First-principles data

Calculations on a neutral sulfur vacancy (VS) (site 2 of 5) in Hf₃ZrS₅Te₃ (Pm, monoclinic) (24-site supercell) with BEEF-vdW (remark: doubtful: the moment doesn't fit the electron count, so bands are partly filled on this k-mesh) yield a theoretical electronic gap between occupied and empty levels of 0.000 eV.

Calculations on vanadium on the zinc site in ilmenite-type ZnSnO₃ (dopant: V, 12.5%) with DFT (PBEsol) (remark: doubtful: the moment doesn't fit the electron count, so bands are partly filled on this k-mesh) yield a total magnetic moment per cell of 2.482 Bohr magnetons and a largest atomic spin magnetic moment of 1.859 Bohr magnetons.

Calculations on TiV₂Sb (P4₂/mmc, tetragonal) with r2SCAN meta-GGA yield a unit cell dimension a of 5.016 Å and a unit cell dimension c of 4.972 Å.

Calculations on WAl5 (P6322) with SCAN+rVV10 yield a density of electronic states g(E) within roughly 0.4 eV on either side of the Fermi level of 0.185 states/eV per atom.

Calculations on a (100)-oriented RuPS surface (P2₁/c, monoclinic) (16.0 Å slab) with HISS+SOC yield an ionization potential (IP) of 5.85 eV.

Calculations on a sheet of Co2TeO3Cl2 with HSE06 hybrid DFT yield an ionization potential (IP) of 7.93 eV.

Calculations on CoIrF₆ (R3̄, rhombohedral) with SOGGA yield a density of electronic states g(E) within roughly 0.4 eV on either side of the Fermi level of 0.796 states/eV per atom, a spin polarization ratio near the Fermi energy of -56.69 % and a largest atomic spin magnetic moment of 2.774 Bohr magnetons.

Calculations on Ir₂PdGa₃ (P4/mmm, tetragonal) with MACE-MPA-0 (machine-learned potential) yield a volume of 14.4 Å3/atom.

With DFT (PBEsol), we obtain for a (010)-oriented Mn₂Fe₃Pd surface (C2/m, monoclinic) (3.5 Å slab) a mean distance to the closest neighbouring atom of 2.450 Å, an extent of the slab's atomic coordinates along the surface normal of 2.074 Å and a shortest nearest-neighbor distance of 2.382 Å.

Calculations on Mn substituting for In in InGeI3 (Cmcm) (1 in 6) with vdW-DF2 (remark: doubtful: the moment doesn't fit the electron count, so bands are partly filled on this k-mesh) yield a total magnetic moment per cell of 4.919 Bohr magnetons and a largest atomic spin magnetic moment of 4.108 Bohr magnetons.

Calculations on Pd₆Pt₂In (Immm, orthorhombic) with r2SCAN meta-GGA yield a heat of formation of -0.25 eV atom⁻¹.

With r2SCAN meta-GGA, we obtain for Zn substituting for Ga in GaAl2BN4 (I-4) (1 in 5) a unit cell dimension a of 4.218 Å, a unit cell dimension c of 8.439 Å, an avg. dopant–NN distance (4 neighbors) of 1.985 Å and a relative variation of the volume per atom of 0.187 %.

With HSE06 hybrid DFT, we obtain for carbon on the nitrogen site (CN) in Sc₃N₂ (P3̄m1, trigonal) (site fraction 1/14) (remark: doubtful: it includes the strain energy of another functional's geometry) a substitution energy E_sub of 2.22 eV.

Calculations on a neutral Pt-on-Se antisite (site 4 of 4) in Hf3PtSe8 (P-3m1) (48-atom cell) with rVV10 (remark: doubtful: the result may have an error that comes from the set-up or the analysis) yield a density of electronic states g(E) within roughly 0.4 eV on either side of the Fermi level of 0.135 states/eV per atom.

With DFT (PBEsol), we obtain for Sr₄BiTe₂Br (I4/mmm, tetragonal) a θD^el of 192.9 K.

With vdW-DF-cx, we obtain for arsenic on the selenium site (AsSe) in a sheet of BeSe (dopant: As, 5.56%) (remark: doubtful) an electron work function of 5.58 eV.

With HSE06 hybrid DFT, we obtain for a neutral yttrium vacancy (VY) (next to 3 Ga, 12 Rh and 1 Y) in Y₃Rh₈Ga (Cm, monoclinic) (36-site supercell) a density of electronic states g(E) within roughly 0.4 eV on either side of the Fermi level of 0.589 states/eV per atom.

Calculations on a neutral tellurium antisite on the beryllium site (TeBe) in Mg₂BeCd₃Te₆ (P3m1, trigonal) (48-site supercell) with DD-RSH-CAM (remark: doubtful) yield a theoretical largest spacing between adjacent energy levels near the Fermi level of 0.932 eV and a theoretical electronic gap between occupied and empty levels of 0.932 eV.

With BEEF-vdW, we obtain for a (112̄0)-oriented Sc₂SiSe surface (R3̄m, rhombohedral) (7.6 Å slab) (remark: doubtful: it includes the strain energy of another functional's geometry) a surface energy σ of 1.26 J m-2.

Calculations on Ta3W2Mo2 (P-1) with HSE06 hybrid DFT (remark: doubtful: it includes the strain energy of another functional's geometry) yield a heat of formation of -0.09 eV atom⁻¹.

With HISS, we obtain for a (100)-oriented ZrAu₂ surface (I4/mmm, tetragonal) (5.3 Å slab) a theoretical bandgap energy of 0.00 eV.

With PET-OMAD-S (machine-learned potential), we obtain for BaPd₂GaSb (P4/nmm, tetragonal) a volume of 22.2 Å3/atom.

Calculations on Ni₂Ge (P6₃/mmc, hexagonal) with BEEF-vdW yield a density of electronic states g(E) within roughly 0.4 eV on either side of the Fermi level of 0.609 states/eV per atom.

With r2SCAN meta-GGA, we obtain for Ga3Al2NP4 (Cm) a reciprocal of the direction-averaged inverse hole effective mass of 0.296 m_e.

Calculations on LaYO3 (C2/m) with HISS yield a volume of 14.9 Å3/atom.

Calculations on a (001) film of TaPt₂ (roughly 10 Å in thickness, outermost Pt sites occupied by Ni) with DFT (PBEsol) yield a mean distance to the closest neighbouring atom of 2.528 Å, an out-of-plane distance between the outermost atoms of 6.748 Å and a nearest-neighbour separation between a substitutional atom and the host film of 2.477 Å.

With DFT (PBEsol), we obtain for indium on the zinc site (InZn) (5-fold site) in BaPtZn₃ (I4mm, tetragonal) (site fraction 1/15) a substitution energy E_sub of -0.11 eV.

With vdW-DF-cx, we obtain for a neutral titanium antisite on the tungsten site (TiW) (next to 8 W) in TiW₃ (Fm3̄m, cubic) (32-site supercell) a density of electronic states g(E) within roughly 0.4 eV on either side of the Fermi level of 0.897 states/eV per atom.

Calculations on Zr2TaSe5Te (Cm) with rVV10 yield a density of electronic states g(E) within roughly 0.4 eV on either side of the Fermi level of 0.423 states/eV per atom, a GH of 21.91 GPa, a VRH-averaged elastic modulus E of 54.33 GPa and a Hill-averaged Poisson ratio of 0.240.

Calculations on a (112̄0)-oriented NaYTl₂Cl₆ surface (R3̄, rhombohedral) (3.8 Å slab) with SOGGA (remark: doubtful: it includes the strain energy of another functional's geometry) yield a surface energy σ of 0.30 J m-2.

Calculations on a neutral B vacancy (site 1 of 2) in Ta4B3Sn (P63/mmc) (48-atom cell, from the pure elements) with DFT (PBEsol) yield an E_f of 1.83 eV.

With DD-RSH-CAM, we obtain for wurtzite BN a theoretical largest spacing between adjacent energy levels near the Fermi level of 7.544 eV and a theoretical electronic gap between occupied and empty levels of 7.544 eV. In the lab, BN (hexagonal, P63/mmc) shows a band gap of 6.4 eV (approximate).